First-principles data

ordered AlP0.5As0.5 [I-42d, tetragonal] / HSE / mass per unit volume 3.071 g cm⁻³ / average nearest-neighbor distance 2.394 Å / a 5.572 Å / unit-cell edge length c 11.14 Å / mean As–neighbor distance (4 nearest neighbors) 2.450 Å
ordered In0.5Ga0.5P [P3m1, trigonal], neutral vacancy on the P sublattice (next to 3 Ga and 1 In), 36-atom simulation cell, with respect to the elemental phases / LDA (remark: doubtful: it includes the strain energy of another functional's geometry) / formation enthalpy 2.99 eV
YAgAl4Ge2 [R-3m, rhombohedral] / LDA / density of states within about 0.2 eV of the Fermi energy 0.204 states/eV per atom
Rb2N3I [P4/mbm], (100) surface, 9.3 Å film / r²SCAN / surface energy σ 0.19 J/m^2
KNaPb2Br6 [R3], Sb substituting for Pb (site 1 of 2), 1 in 6 / GGA-PBEsol (remark: doubtful: the moment doesn't fit the electron count, so bands are partly filled on this k-mesh) / net magnetic moment of the simulation cell (spin only) 0.778 μ_B / maximum site-projected spin moment 0.274 μ_B
La2C2O(010) [C2/c, monoclinic], film 8.6 angstroms in thickness / TM (remark: doubtful: it includes the strain energy of another functional's geometry) / surface energy σ 0.86 J/m^2
Ni2Ge3O8 [C2/m], (100) surface, 4.7 Å film / HSE / computed band gap 4.36 eV
Ir2CoAl4(0001) [R-3m, rhombohedral], film 6.6 angstroms in thickness / PBEsol+DMFT / maximum dynamically screened moment of a d shell in the paramagnetic state 0.237 μ_B / largest unscreened (instantaneous) d-shell local moment 1.347 μ_B / mass enhancement m*/m 1.173
TiAg2Al9 [P4/mmm] / optB88-vdW / density of states within about 0.4 eV of the Fermi energy 0.413 states/eV per atom
Pb4S2SeTe [Pm, monoclinic], neutral vacancy on the Te sublattice, 32 atoms per supercell / HSE / computed largest Eg near the Fermi energy 0.288 eV / computed HOMO-LUMO gap 0.022 eV
Ba3SiCl2(100) [Immm, orthorhombic], film 11.7 angstroms in thickness / r²SCAN / average nearest-neighbor distance 3.154 Å / z_max − z_min of the slab's atomic positions 9.646 Å / minimum atomic pair distance r_min 3.100 Å
TaMo3S7Se [P3m1], Cl substituting for Se, 1 in 4 / rVV10 / substitution energy E_sub 0.22 eV